Simulation summary

| Compound | Space group | Functional | Result |
|---|---|---|---|
| ordered Zn₀.₅Cd₀.₅Ga₂O₄ | No. 12 | r2SCAN | softest optical mode frequency at q = 0 (negative if unstable) 78.09 cm^-1; mean high-frequency relative permittivity 4.160; zero-frequency electronic refractive index (directional average) 2.040 |
| intermetallic TiCu₂Zn | No. 216 | SevenNet-0 (machine-learned potential) | softest optical mode frequency at q = 0 (negative if unstable) 127.0 cm^-1 |